compound & symmetry & method & remark & result \\
\hline
Rb$_{2}$Cu$_{3}$FeF$_{12}$ & P1, No. 1 & r2SCAN+U & - & enthalpy of formation -2.3 eV atom⁻¹ \\
LaPS4 & P21/m & r2SCAN+rVV10 & - & conduction-band effective mass along b 0.75 m0; conduction-band effective mass 11° off the bc-plane normal 0.90 m0; effective mass m$_{n}$* for electrons 11° away from the c axis 2.1 m0 \\
BaMg$_{4}$In$_{8}$ & I4/mmm, No. 139 & r2SCAN & metallic, and in good metals electrons carry most of the heat & electronic thermal conductivity from the Wiedemann–Franz law at 300 K 38 W m-1 K-1; bulk-to-shear modulus ratio 2.53; speed of sound (longitudinal) 3.31 km s⁻¹; transverse speed of sound 1.68 km s⁻¹; average speed of sound 1.89 km s⁻¹; θ$_{D}$ 190 K; κ$_{L}$,min 0.43 W m-1 K-1 \\
Zr$_{6}$Ge$_{2}$B & P$\bar{6}$2m, No. 189 & r2SCAN & - & number of electrons in occupied 4d states per Zr atom 3.0; centre of gravity of the occupied Zr 4d states with respect to the Fermi energy -1.45 eV; number of electrons in occupied 4s states per Ge atom 1.3; centre of gravity of the occupied Ge 4s states with respect to the Fermi energy -8.63 eV; number of electrons in occupied 4p states per Ge atom 3.1; centre of gravity of the occupied Ge 4p states with respect to the Fermi energy -2.51 eV \\
PaU2S6 & Immm & HSE06 & - & theoretical min. direct gap 0.86 eV \\
C$_{12}$H$_{15}$NO & P2$_{1}$, No. 4 & r2SCAN+rVV10 & - & elastic stiffness C44 7.1 GPa; elastic stiffness C55 6.1 GPa; elastic stiffness C66 5.4 GPa; elastic stiffness C15 -2.1 GPa; elastic stiffness C25 0.8 GPa; elastic stiffness C35 1.4 GPa \\
barium telluride (BaTe) & P6$_{3}$/mmc, No. 194 & r2SCAN+rVV10 & - & d$_{NN}$(Ba–Te) 3.51 Å \\
Na$_{2}$AlF$_{5}$ & Cmcm, No. 63 & HSE06 & - & theoretical min. direct gap 8.75 eV; theoretical band gap including spin-orbit coupling 8.75 eV \\
KCu$_{4}$As$_{2}$ & R$\bar{3}$m, No. 166 & r2SCAN & - & lightness in the CIE L*a*b* color space 69; CIE 1976 a* coordinate -4; CIELAB b* (+ yellow, − blue) -5; CIELAB chroma C* 6 \\
Au$_{4}$SnP$_{10}$ & R3m, No. 160 & HSE06 & - & theoretical band gap including spin-orbit coupling 0.00 eV \\
HfZrRh2Cu2In2 & P-4m2 & r2SCAN & - & bulk resistivity times mean free path along the axis where the product is largest 12.8 ×10⁻¹⁶ Ω m² \\
C10H10BrO5P & P-1 & r2SCAN+rVV10 & - & mean atoms-in-molecules (AIM) charge on C 0.08 e; mean atoms-in-molecules (AIM) charge on H 0.26 e; mean atoms-in-molecules (AIM) charge on P 3.63 e; mean atoms-in-molecules (AIM) charge on O -1.39 e; mean atoms-in-molecules (AIM) charge on Br -0.04 e \\